First-principles data

Compound & Space group & Theory & Result \\
\hline
NiO$_{6}$PuY & P-31c & r²SCAN+U & effective mass of conduction electrons within the a–b plane 19 m_0 \\
Ga3V8Mo4S24 & P1 & r²SCAN & electron effective mass at 14° from [1−10] 20 m_0; electron effective mass at 14° from c* 26 m_0 \\
O$_{4}$RbSrU & I4mm & r²SCAN+U & effective mass of conduction electrons within the a–b plane 2.4 m_0 \\
CuCoCrF6 & P-31c & r²SCAN+U & effective mass of conduction electrons within the a–b plane 9.2 m_0; c-axis electron effective mass 4.3 m_0 \\
Al$_{4}$CuInS$_{8}$ & R3m & r²SCAN & effective mass of conduction electrons within the a–b plane 0.56 m_0; c-axis electron effective mass 0.38 m_0 \\
Bi$_{3}$I$_{3}$O$_{4}$Sr & I4mm & r²SCAN+rVV10 & effective mass of conduction electrons within the a–b plane 0.20 m_0; c-axis electron effective mass 7.5 m_0 \\
OSn & Pca2$_{1}$ & r²SCAN+rVV10 & c-axis electron effective mass 0.42 m_0; electron effective mass along the a axis 0.60 m_0; electron effective mass m$_{e}$* along the b direction 0.63 m_0 \\
Al$_{2}$Br$_{8}$KNa & R-3 & r²SCAN+rVV10 & effective mass of conduction electrons within the a–b plane 0.35 m_0; c-axis electron effective mass 0.40 m_0 \\
O$_{7}$Ta$_{2}$Zn$_{2}$ & C2/c & r²SCAN & electron effective mass at 8° from c* 1.2 m_0; electron effective mass at 8° from the a axis 2.0 m_0; electron effective mass m$_{e}$* along the b direction 4.6 m_0 \\
KTe$_{6}$Tl$_{3}$U$_{2}$ & C2/m & r²SCAN+rVV10 & electron effective mass m$_{e}$* along the b direction 3.1 m_0; electron effective mass at 2° from the a axis 5.0 m_0 \\
Hf$_{2}$N$_{2}$O & C2/m & r²SCAN & electron effective mass m$_{e}$* along the b direction 1.2 m_0; electron effective mass along the a axis 1.3 m_0; electron effective mass perpendicular to the ab plane 6.7 m_0 \\
O$_{5}$Sr$_{2}$Ti$_{2}$ & Cc & r²SCAN+U & electron effective mass m$_{e}$* along the b direction 0.63 m_0; effective mass of electrons at an angle of 3° to the crystallographic c axis 0.88 m_0; electron effective mass at 3° from the normal to the bc plane 3.5 m_0 \\